Computed values

Crystal; Symmetry; Functional; E_f [eV atom⁻¹]
TlTaO3; R3m; r2SCAN+rVV10; -2.5
NiMn2O4; Fdd2, #43; r2SCAN+U+rVV10; -1.7